Simulation summary

* Tl₂ZrCl₄Br₂ (No. 12): DFT (PBEsol) incompressibility 11 GPa
* BaPtO₃ (No. 186): GW (G0W0@PBEsol) calculated bandgap energy 3.60 eV
* ordered HfS₁.₅Se₀.₅ (No. 6), neutral native Hf interstitial (Hfᵢ), 24-atom supercell, referenced to the pure elements: rVV10 formation energy E_f -0.64 eV
* CdSiSbAs (No. 24): DFT-LDA cell volume per atom 26.2 Å³/atom